DFT results

Formula & System & Method & Remark & Result \\
\hline
a free-standing (100) film of 6 cation layers cut from antipolar orthorhombic (Pbca) HfO2 & indexed on a 10.0 × 5.2 × 5.0 Å cell, with 2 HCl taken up on each face per 26 Å² cell & r2SCAN on r2SCAN+rVV10 geometries & not checked against measurements; the bare film is only metastable & energy of adsorption on the initially bare film, per HCl (negative when energetically favoured) -1.874 eV \\
freestanding ZrO2 membrane with (001) faces and 6 cation layers, derived from the antipolar orthorhombic Pbca polymorph & H2O adsorbed on both surfaces at 5 per 53 Å² each, indexed to lattice parameters 10.1, 5.3 and 5.1 Å & r2SCAN+rVV10 & this method missed its lab check; the bare film is only metastable & energy of adsorption on the initially bare film, per H2O (negative when energetically favoured) -1.587 eV \\
a free-standing (100) film of 6 cation layers cut from non-polar orthorhombic (Pbcn) Hf0.5Zr0.5O2 & indexed on a 4.9 × 5.7 × 5.2 Å cell, Hf and Zr in alternate planes, with 1 × (O replaced by NH) on each face per 30 Å² cell & LDA on r2SCAN+rVV10 geometries & not checked against measurements; the bare film is only metastable; it may have no barrier to the lower form; only metastable & ΔE_rxn of the bare slab with NH3, evolving H2O, per O exchanged for NH (negative if exothermic) 1.160 eV \\